Calculations on InAlS2Se (space group Cmc21) with rev-vdW-DF2 yield a directionally averaged hole effective mass (harmonic mean) of 0.805 m0.
With r2SCAN, we obtain for monoclinic Pb3Zn2S5 (space group C2/m) a directionally averaged hole effective mass (harmonic mean) of 0.346 m0.
Calculations on monoclinic Cs5F4Cl (space group C2/m) with r2SCAN (remark: doubtful) yield a directionally averaged hole effective mass (harmonic mean) of 5.417 m0.
With r2SCAN, we obtain for Be2Si2As3P (space group Pm) (remark: doubtful) a directionally averaged hole effective mass (harmonic mean) of 0.431 m0.
With HISS, we obtain for Cs3VO2S2 (space group Imm2) (remark: doubtful) a directionally averaged hole effective mass (harmonic mean) of 1.950 m0.
Calculations on tetragonal Al10As8BiP (space group P-4) with r²SCAN+rVV10 yield a directionally averaged hole effective mass (harmonic mean) of 0.282 m0.
Calculations on monoclinic BaPb2Zr3O9 (space group C2) with TASK (remark: doubtful) yield a directionally averaged hole effective mass (harmonic mean) of 1.713 m0.
With HSE12, we obtain for monoclinic InAl3P3As (space group Pm) a directionally averaged hole effective mass (harmonic mean) of 0.394 m0.
Calculations on rhombohedral MgAl2Se4 (space group R-3m) with rVV10 yield a directionally averaged hole effective mass (harmonic mean) of 0.674 m0.
With vdW-DF, we obtain for Rb2K2LiAgAs2 (space group P-1) (remark: doubtful) a directionally averaged hole effective mass (harmonic mean) of 3.823 m0.
With r²SCAN+D3(BJ), we obtain for orthorhombic selenium (Se) (space group C222_1) (remark: doubtful: it relaxed to a cell whose proportions differ from the given one's by over 8%) a directionally averaged hole effective mass (harmonic mean) of 1.060 m0. As measured, Se (trigonal, P3121) has a hole mass of 1.4 m_e (density-of-states).
Calculations on Pd2OCl2 (space group I41/amd) with r2SCAN yield a directionally averaged hole effective mass (harmonic mean) of 1.692 m0.
Calculations on orthorhombic KRb3Cd2Cl4Br4 (space group Amm2) with MS1 (remark: doubtful) yield a directionally averaged hole effective mass (harmonic mean) of 4.301 m0.
With r²SCAN+D3(BJ)-ATM, we obtain for Hf2Pt2GaBi (space group I-42d) a directionally averaged hole effective mass (harmonic mean) of 0.347 m0.
Calculations on monoclinic InGa5TeSe2S3 (space group Cm) with r²SCAN+D3(BJ) yield a directionally averaged hole effective mass (harmonic mean) of 0.391 m0 and a mixing energy relative to InGa5TeSe5 and InGa5TeS5 in the Cm structure of 4.252 meV per atom.
With PBEsol+D3, we obtain for tetragonal Li2InGaS4 (space group I-4) a directionally averaged hole effective mass (harmonic mean) of 0.635 m0.
Calculations on monoclinic Cd3HgZn6S10 (space group Pm) with PBEsol yield a directionally averaged hole effective mass (harmonic mean) of 0.430 m0 and a mixing energy relative to Hg2Zn3S5 and Cd2Zn3S5 in the R3m structure of -0.248 meV per atom.
Calculations on a 2D sheet of monoclinic HfPt4S4Se6 (space group Cm) (1 monolayer) with optB88-vdW yield a directionally averaged hole effective mass (harmonic mean) of 0.246 m0.
With TASK, we obtain for orthorhombic zinc metasilicate (ZnSiO3) (space group Pnma) a directionally averaged hole effective mass (harmonic mean) of 1.929 m0.
Calculations on PbAt2 (space group R-3m) with PBEsol yield a directionally averaged hole effective mass (harmonic mean) of 0.554 m0.
With WC, we obtain for GaB3N3P (space group P3m1) a directionally averaged hole effective mass (harmonic mean) of 0.361 m0.
With PBEsol, we obtain for monoclinic ordered AlAs0.6Sb0.4 (space group Cm) (remark: doubtful: two programs disagree under PBEsol) a directionally averaged hole effective mass (harmonic mean) of 0.337 m0.
With optPBE-vdW, we obtain for monoclinic Cs2PbSn2Te4 (space group C2/m) a directionally averaged hole effective mass (harmonic mean) of 0.510 m0.
Calculations on SrTiF6 (space group Fm-3m) with r2SCAN (remark: doubtful) yield a directionally averaged hole effective mass (harmonic mean) of 6.469 m0.